First-principles data

formula  space group  system  method  remark  result
pristine MgO(100) surface  -  ligand transfer O* + PCl3 → O-PCl2* + Cl*, which hands Cl to a top Mg atom (originally bonded to 5 O), 1.41 nm^2 surface supercell  HSE06-D3(BJ)//r²SCAN+rVV10  not checked against measurements  binding energy of the reactant on the surface before reaction (negative if bound) -1.89 eV; ΔE_rxn (separated reactants → product) -1.44 eV
unpassivated clean InAs(110) surface  -  reaction GaCl3(g) → GaCl2* + Cl* (dissociative adsorption; GaCl2 goes to the As atom and Cl to the In atom) at two bonded surface atoms (bare In and bare As), periodic surface cell, 1.57 nm²  r²SCAN+rVV10  -  difference in zero-point energy between the transition state and the adsorbed state -0.01 eV; ΔE_ZPE of the TS with respect to the separated reactants 0.01 eV; ZPE correction to the adsorption energy of the unreacted adsorbed state 0.02 eV; ΔE_ZPE of the product state, referenced to the separated reactants 0.01 eV
amorphous Ni5Al3  -  melt-quenched, begun with parallel moments  DFT (PBEsol)  a learned potential made the glass  typical dNN(Al–Al) 2.67 Å; characteristic distance from Al to its nearest Ni neighbour 2.34 Å; typical dNN(Ni–Ni) 2.39 Å
(111) slab in vacuum with 5 cation layers cut from bulk rhombohedral HfO2 (space group R3)  -  indexed on a 5.1 × 5.1 × 5.1 Å cell, with 2 × (O replaced by 2 F) on each face per 44 Å² cell, faces named by its polarization as cut  r²SCAN+rVV10  not checked against measurements; the film left that phase as it relaxed, and what it became depends on the search  average cation Bader charge in cation layer 1 (counted from the positive polar surface) 2.68 e; average cation Bader charge in cation layer 2 (counted from the positive polar surface) 2.66 e; average cation Bader charge in cation layer 3 (counted from the positive polar surface) 2.66 e; average cation Bader charge in cation layer 4 (counted from the positive polar surface) 2.66 e; average cation Bader charge in cation layer 5 (counted from the positive polar surface) 2.68 e
rhombohedral aluminum trifluoride  -  interstitial Ag atom  DD-RSH-CAM  the guest may have taken a host atom's site  nearest-neighbour Ag–F distance, charge state -1 2.35 Å
clean GaN(10-10)  -  ordered monolayer of the thiol C6H6S (R-SH → RS* + H*, R = phenyl, H* on a surface anion), grafting density 3.04 molecules/nm², 1 per simulation cell  r²SCAN+rVV10 on rev-vdW-DF2 geometries  this kind of calculation missed its lab check; such changes were mostly too negative  work function shift ΔΦ on coating (vacuum-level step, excluding band bending) -0.21 eV
hydroxylated α-cristobalite SiO2(101) surface with a single-silanol density of 4.9 OH/nm²  -  etch step (*NH)3SiF + CH3F(g) → (*NH)2SiF2 + *NH(CH3) (CH3F breaking the Si-N back bond; NH in place of three of the site's O neighbours), 1.63 nm^2 surface supercell  RPBE//r²SCAN+rVV10  r2SCAN+rVV10 missed its lab check on barriers  reverse barrier height referenced to an intermediate 2.62 eV
non-crystalline Ga-Zn oxide of metal composition Ga:Zn = 1:5  -  O atom (neighbours Ga at 1.94 Å (which has 3 O), Zn at 1.99 Å (4 O), Zn at 2.04 Å (4 O), Zn at 2.05 Å (4 O); 3.47 Å from the defect) at an O vacancy holding one H (charge -1; as H on metal; the missing O was bonded to 1 Ga and 3 Zn; nearest metals Ga at 1.6 Å, Zn at 1.7 Å, Zn at 2.1 Å, Zn at 2.2 Å and Zn at 3.0 Å)  r²SCAN ΔSCF  not checked against measurements; a learned potential made the glass; it may ionize in a larger cell; metals trap two of the electrons, and in HSE06 such forms are almost never as stable as charge +1; without the cell's charged background, about 0.2 eV higher per unit of positive charge  O 1s chemical shift in binding energy, referenced to the average of all O sites in the defect-free film -0.10 eV
individual Ge atom on an uncovered RuAl(110) substrate  -  -  r²SCAN+rVV10  this method missed its lab check on barriers; the program warned about an electronic state; the slab's magnetism may be an artefact  lowest hopping diffusion barrier 1.069 eV
gaseous RhBr(CO)2  -  name: bromodicarbonylrhodium  G0W0@ωB97X-D3(BJ)//ωB97X-D3(BJ)  not checked against measurements  binding energy of occupied level 13, counted from the highest, with levels of like energy grouped 23.0 eV; binding energy of occupied level 14, counted from the highest, with levels of like energy grouped 35.9 eV
one H atom captured in an O vacancy in a-InGaMgO_x (In:Ga:Mg = 1:1:1)  -  average over sites  DD-PBE0  a learned potential made the glass; not checked against measurements  easiest single-hop barrier for conversion of metal-bound hydrogen to hydroxyl, charge state +1 1.17 eV; lowest saddle-point energy relative to the initial site for one H hop between metals, q = +1 1.74 eV
InGaZnO4:V (R3m, 11.1% substitution on the In site, [V] = 1.4×10²¹ cm⁻³)  -  crystal with separate Ga and Zn layers, neutral dopants in a periodic supercell, undoped r2SCAN lattice parameters, Cs site symmetry, without SOC  DFT (r2SCAN)  not checked against measurements; another form is close in energy, and other methods may prefer it; the relaxation didn't fully converge  E − E_VBM of the second-lowest minority-spin V d level in the conduction band, band average 5.29 eV; bottom of the second-lowest minority-spin V d level in the conduction band above the valence band edge 4.70 eV; upper edge of the second-lowest spin-minority V d level lying in the CB, above E_VBM 6.33 eV; occupation of the second-lowest minority-spin V d level in the CB 0.0 %; V projection of the second-lowest V d level in the minority-spin conduction band 48 %
fluorine-terminated m-ZrO2(-111) with a F surface density of 18.0 nm⁻²  -  reaction Zr* + 4 F* + CH3OH(g) → Zr vacancy + ZrF3(OCH3)(g) + HF(g) at a top Zr atom (originally bonded to 6 F; already out on the surface, 6.4 Å from its lattice site), 1.33 nm² supercell with the surface rebuilt  r²SCAN+rVV10  this method missed its lab check on which materials etch; the surface has many rebuilt forms, and lower ones may exist; the surface is metastable, as it has a lower form  overall reaction energy per removed atom 2.91 eV
baddeleyite (zirconium oxide)  -  Cl dopant on an O site paired with a vacancy on the O sublattice, charge +2, spin 1/2, on the O site with 3 Zr at a mean 2.09 Å and the O site with 3 Zr at a mean 2.09 Å, about C1 symmetry, nucleus: Zr with 6 O at 2.05 to 2.27 Å, with the most spin  PBEsol on HSE06 geometries  -  Voronoi spin population of the atom 0.225 electrons
orthorhombic TiSi2 (titanium disilicide)  Cmcm  randomly located oxygen interstitial defects (O_i), 6.1 per 100 lattice sites, begun on the site that a later DFT search found  DFT (PBEsol)  -  energy change per interstitial atom on starting instead at the ML-potential-chosen site 0.12 eV
intermediate 1 in the scission of the Si-N bond of SiCN (cluster model SiF3-N(CH3)SiH3) by H3PO4 in an aqueous medium  -  3 further explicit waters, etchant at 1 mol/L, associative path; at this point: adduct  ωB97M-V/SMD//B3LYP-D4  -  WBI of the Si–N bond to the leaving group 0.78; IAO-derived charge of the silicon center 1.96 e; IAO charge on the leaving N -1.03 e; WBI(Si–O, new bond) 0.44
tetragonal CuAl2 (copper dialuminide)  I4/mcm  vacancy-mediated Ca diffusion, substituting for Al, as a complex with a vacant Al site  PBEsol on r²SCAN geometries  not checked against measurements  vacancy–solute binding energy, positive for attraction 1.48 eV
bilayer of PtSSe (S-Pt-Se from the bottom) on PtSSe (Se-Pt-S from the bottom) in AcB CaB stacking  -  stacking written from the bottom layer up, anion sites capitalized  optB86b-vdW  not checked against measurements  out-of-plane potential difference (top minus bottom, in vacuum) -97.5 mV; interlayer shear mode of rigid layers 19.3 cm^-1; layer-breathing mode (LBM) frequency for rigid layers 29.8 cm^-1; site-averaged interlayer electrostatic potential difference φ_upper − φ_lower -87.0 mV
atomic H adsorbed on Si-terminated CoSi2(111) precovered with 1.3 iPr-amd per nm²  -  1.49 nm² cell, iPr-amd: N,N'-diisopropylacetamidinate  r²SCAN+rVV10//rev-vdW-DF2  the same calculation in rev-vdW-DF2 missed its lab check on clean surfaces; the clean surface's cell may differ in width  ΔΔE_ads vs. clean surface (positive = weaker binding) 0.00 eV
SiH3SiH2SiH2 adsorbed on Si-terminated tetragonal MoSi2(112) precovered with 3.6 (Cp) per nm²  -  cell cross-section 1.65 nm^2  r²SCAN+rVV10//rev-vdW-DF2  the same calculation in rev-vdW-DF2 missed its lab check on clean surfaces; the layer rearranges into a higher form than its reference, and a lower one may exist; the search may have missed a lower arrangement of the layer  E_form using SiH4 gas and H2 gas as references -0.07 eV
β-Si3N4(0001) with 6.0 OH and 6.0 NH per nm²  -  etch step (*N)Si(OH)3 + H2O(g) → *NH + Si(OH)4(g) (H2O breaking the last Si-N back bond, with a neighbouring group of the surface as the proton's relay; once the site has reacted with 2 H2O), 1.50 nm² cell  HSE06-D3(BJ)//r²SCAN+rVV10 with a CCSD(T) cluster correction  not checked against measurements; a better way to the gas may need less; the reference surface relaxed to a lower form; the surface is metastable, as it has a lower form  E_des of the gaseous product 1.03 eV
non-crystalline Ga-Zn oxide of metal composition Ga:Zn = 1:1  -  O atom (bonded to 2 Ga and 1 Zn at 1.85 to 1.92 Å), undefected host, quenched structure no. 4  HSE06 on r²SCAN geometries  such values missed their lab check; a learned potential made the glass  ¹⁷O quadrupole coupling C_Q (eQV_zz/h) 6.11 MHz
Mo(110), with half a layer of O in threefold hollows (2×1)  -  C atom (bonded to 2 H and 2 C; one of 2 alike) of intact adsorbed BuNH2, coverage 0.89 per nm²  r²SCAN ΔSCF on r²SCAN+rVV10 geometries  not checked against measurements; the hole is probably overscreened in this small cell  core-level C 1s binding-energy shift (relative to C bonded to 2 H and 2 C in gaseous BuNH2, a mean over 2 such atoms, after adding the adsorbate-free surface's work function) -0.29 eV; final-state (screening) part of the C 1s shift (relative to C bonded to 2 H and 2 C in gaseous BuNH2, a mean over 2 such atoms, after adding the adsorbate-free surface's work function) -1.46 eV
Mn replacing Ni at the coincidence-site interface joining the (110) face of NiAl to the N-terminated (000-1) face of wurtzite AlN  -  solute on the most open Ni site, one per 0.93 nm², 8:11 cell match, 12.4° rotation, AlN strain 3.7% and -2.7%  DFT (r2SCAN)  not checked against measurements; an idealized interface, with no sites tried inside the AlN  impurity segregation energy with respect to a substitutional lattice site in bulk NiAl (negative if bound) -0.90 eV
Nd-doped polar orthorhombic HfO2 (Pca2₁) with Nd on 6.25% of cation sites and charge-compensating vacancies on 1.56% of O sites  -  (001) layer under equibiaxial strain of 0%, one Hf30Nd2O63 special quasi-random cell, domain-wall-free polarization reversal through the tetragonal phase  r²SCAN+rVV10  not checked against measurements; the tetragonal structure is distorted  ferroelectric switching barrier 68.7 meV per formula unit; energy difference between the reversed and initial states at fixed dopant positions 35.9 meV per formula unit; Ps = ΔP/2 along the c axis 48.4 μC/cm²
adsorbed HCl on Si-terminated TaSi2(10-12) carrying 5.2 pre-adsorbed Cl per nm²  -  cell cross-section 1.53 nm^2  RPBE//rev-vdW-DF2  the same calculation in rev-vdW-DF2 missed its lab check on clean surfaces  E_ads (negative if bound) -0.01 eV; ΔΔE_ads vs. clean surface (positive = weaker binding) -0.03 eV
bare Ta(110)  -  ordered monolayer of the carboxylic acid C12H25NO2 (R-COOH → RCOO* + ½ H2, R = 11-aminoundecyl), 5.21 molecules per nm², 2 per cell  optB88-vdW on rev-vdW-DF2 geometries  not checked against measurements; a carboxylate has bent over, and binds through its carbon too  monolayer formation energy per molecule from the uncoated substrate and the vapor (negative values favorable) -4.49 eV
an antiparallel bilayer of CdCl2 in AbC CbA stacking  -  sites lettered from the bottom, anions in capitals  DFT (LDA)  not checked against measurements  ΔE vs. AbC AcB stacking 45.61 meV per unit cell; interlayer distance between facing atomic planes 3.527 Å
diamond(100)-(2×1), with one H on each dimer atom, after replacing 7.9 H per nm² by F  -  removal of one surface atom as CF2(g), 1.01 nm^2 surface supercell  HSE06//r²SCAN+rVV10  not checked against measurements; an upper bound  removal energy of the most easily removed site found, with surface species providing any ligands 8.53 eV
extra oxygen atom in an interstitial position near the boundary between HfO2 (amorphous) and MoS2 (monolayer)  -  0.0 Å into the monolayer MoS2 from interface 2, bonded to 1 Hf + 1 S at charge 0, bonded to 1 Hf + 1 S at charge -2  HSE06+D3(BJ)  one site in one model; this method missed its lab check  one third of the trace of the 95Mo hyperfine tensor A, atom with the most spin, charge state -1 -3.9 MHz
non-crystalline In-Zn oxide of metal composition In:Zn = 1:3  -  O atom (bonded to 1 In and 3 Zn; 2.52 Å from the defect) at an O vacancy holding one H (charge -1; as H on metal; the missing O was bonded to 2 In and 2 Zn; nearest metals Zn at 2.1 Å, In at 2.2 Å, In at 2.3 Å, Zn at 2.8 Å and Zn at 3.0 Å)  HSE06 on r²SCAN geometries  such values missed their lab check; a learned potential made the glass; it may ionize in a larger cell; metals trap two of the electrons, and in HSE06 such forms are almost never as stable as charge +1  ¹⁷O quadrupole coupling C_Q (eQV_zz/h) 2.31 MHz
stepped Ir(211) with one Ir atom at a depth of 2.2 Å replaced by Pd  -  -  r²SCAN+rVV10 on rescaled rev-vdW-DF2 geometries  the same calculation in rev-vdW-DF2 missed its lab check on pure metals  Pd_Ir defect formation energy with chemical potentials from solid Pd and solid Ir 0.28 eV; E_seg (vs. equivalent site 4.6 Å deep, negative when this site is preferred) -0.18 eV